Simulation summary

At the r2SCAN level, palladium at the indium position in InTe (No. 225) (1-in-27 replacement) shows a density of states N(E) averaged over approximately EF ± 0.4 eV of 0.430 states/eV per atom.

At the PBEsol level, the (10-10) surface of Mg3RhCu2In3 (P-62m) (19.7 Å film) shows a work function of 4.15 eV.

According to r2SCAN, neutral interstitial nitrogen in WMo3 (No. 10) (simulation box of 32 atoms) has a density of states N(E) averaged over approximately EF ± 0.4 eV of 0.594 states/eV per atom.

According to HSE06, the LiTlSe2 (110) surface (No. 122) (8.4 Å thick film) has a theoretical lowest direct band-gap energy E_dir of 2.126 eV.

According to r2SCAN, bismuth at the selenium position in fischesserite (Ag3AuSe2) (doped with 12.5% bismuth) has a cell parameter a of 10.09 Å, an average distance from the dopant site to its 7 nearest neighbors of 2.914 Å and a ΔV/V (per-atom volumes) of 1.645 %.

At the PBEsol level, germanium at the aluminum position (site 3 of 5) in InAl5N4P2 (No. 8) (1-in-15 replacement) (remark: doubtful) shows a substitution energy E_sub of 2.02 eV.

At the r2SCAN level, the (110) surface of Hf2FePtSb2 (I-42d) (8.8 Å film) shows an electron affinity (EA) of 4.02 eV.

At the PBEsol+U level, MgNi4O8 (R-3m) (remark: not the ground state) shows a theoretical largest gap near EF of 0.591 eV and a theoretical energy of the lowest unoccupied state relative to the highest occupied state of 0.591 eV.

According to r2SCAN, the (11-20) surface of Ba2N (R-3m) (7.9 Å film) (remark: doubtful: it includes the strain energy of another functional's geometry) has a γ_surf of 0.23 J/m2.

At the v2-sregTM level, the SrZrPI (11-20) surface (No. 160) (8.1 Å thick film) shows an electron affinity (EA) of 2.34 eV.

According to SCAN+rVV10, ZrTiMoO6 (No. 1) has a max. atomic spin moment ms of 1.564 Bohr magnetons.

According to MACE-MPA-0 (machine-learned potential), the Co3CuAl4 (110) surface (No. 123) (4.0 Å thick film) has a γ_surf of 1.88 J/m2.